Compound, Space group, Case, Method, Remark, Result
trigonal BeTe2Zn, P3m1, -, PBEsol, -, lowest zone-centre optic mode frequency (negative when imaginary) 51.54 1/cm
Ge3P4, P-43m, "neutral Ge-on-P antisite, 28-atom cell, Ge-rich", MACE-MPA-0 (machine-learned potential), -, defect formation energy 0.16 eV
rhombohedral BaO8Sr2V2, R3m, -, PBEsol, -, harmonic mean of the directional hole effective masses 2.228 mₑ
orthorhombic S4Se4TaW3, Pmm2, -, MS1, -, electronic density of states near the Fermi level (within about 0.4 eV) 0.280 states/eV per atom
YScN2, C2, "P substituting for N (site 1 of 3), 1 in 24", SCAN+rVV10, doubtful: it includes the strain energy of another functional's geometry, substitution energy 2.80 eV
cubic IrTaZn2(110), F-43m, d_slab = 10.9 Å, r2SCAN, -, mean nearest-neighbour distance 2.587 Å; slab thickness between the outermost nuclei 9.891 Å; shortest interatomic distance 2.533 Å
monoclinic ordered Ta3.5Nb0.5N3, C2/m, -, PET-OMat-S (machine-learned potential), -, enthalpy of formation -0.95 eV per atom
MnNiSn, P63/mmc, -, PBEsol, -, electronic density of states near the Fermi level (within about 0.2 eV) 0.712 states/eV per atom; electron spin polarization in an energy window around EF -31.61 %; G_VRH 47.86 GPa; E_VRH 128.0 GPa; C11 216.9 GPa; C12 142.1 GPa
trigonal HgS3SeZn3, P3m1, "gold on the zinc site (AuZn) (site 6 of 6), substituted fraction x = 1/18", N12, "doubtful: the moment doesn't fit the electron count, so bands are partly filled on this k-mesh", net spin magnetization integrated over the cell 0.577 Bohr magnetons; maximum site-projected spin moment 0.147 Bohr magnetons
triclinic AlGaMgS3Se, P1, -, r2SCAN, -, average electron effective mass 0.31 mₑ
BaGaAlTe4, P4/nbm, "(100) surface, 16.8 Å film", BEEF-vdW, -, E_vac − E_VBM 5.70 eV
orthorhombic Al4AsGaSb4(100), Imm2, d_slab = 4.3 Å, HSEsol, -, E_vac − E_VBM 5.66 eV
In2Ga2ZnCuO8, Pm, -, r2SCAN, -, "maximum site-projected spin moment 0.682 Bohr magnetons; energy of mixing ΔE_mix (reference states: InGaZnO4 and InGaCuO4, both in space group R3m) 7.030 meV/atom"
tetragonal Co3Ir2, I4/mmm, -, PET-OMat-S (machine-learned potential), -, C44 177.5 GPa; Poisson's ratio (Hill) 0.247; longitudinal wave speed cL in a polycrystal 5.196 km s⁻¹; aggregate shear-wave velocity VS 3.010 km s⁻¹; elastic Debye temperature θD 429.1 K
trigonal C3Ta2TiV3, P3m1, "tungsten on the vanadium site (W_{V}) (site 1 of 3), substituted fraction x = 1/12", r2SCAN, -, substitution energy 0.36 eV
rhombohedral AsBa2GePt6(10-10), R-3m, d_slab = 7.7 Å, r2SCAN+SOC, doubtful: it includes the strain energy of another functional's geometry, γ_surf 0.99 J/m^2